First-principles data

## cubic Si [Fd$\bar{3}$m, cubic], B on an interstitial site at the Frank sessile partial dislocation of interstitial type, Burgers vector 1/3⟨111⟩, line along ⟨110⟩, fault plane (111), core structure: 5/7 ring, with every atom fourfold, one defect per 15.4 Å of line
r2SCAN results
nearest-neighbor distance of B at the dislocation core, charge state -1: 1.98 angstrom
Löwdin charge on B at the dislocation core in charge state -1: -0.85 e
lowest-energy site to core center distance (q = -1): 1.1 angstrom
excess Voronoi volume of its most stable site in the clean dislocation core, for charge state -1: 0.8 %

## hexagonal SiC [P6$_3$mc, hexagonal], boron on the carbon sublattice at a threading edge dislocation with b = 1/3⟨11-20⟩, 4H form, slip vector 1/3⟨11-20⟩ on (1$\bar{1}$00), line sense along [0001], best core structure found by energy, defect repeat distance along the line 10.1 Å
r2SCAN results
nearest-neighbor distance of B at the dislocation core, charge state 0: 1.65 angstrom
Löwdin charge on B at the dislocation core in charge state 0: -0.60 e
Hirshfeld magnetic moment of B at the dislocation core in charge state 0: 0.08 Bohr magnetons
lowest-energy site to core center distance (q = 0): 0.6 angstrom
excess Voronoi volume of its most stable site in the clean dislocation core, for charge state 0: 17.8 %